Calculated properties

r2SCAN+rVV10 gives the reaction BCl3(g) → BCl2* + Cl* (dissociative adsorption; the two halves go to neighbouring atoms of two dimers in one row) at whichever two nearby dimer atoms give the lowest path (bare Si and bare Si) on clean Si(001)-(2×1) (slab model with a 2.36 nm² lateral cell) a ΔZPE_ads before reaction of 0.00 eV.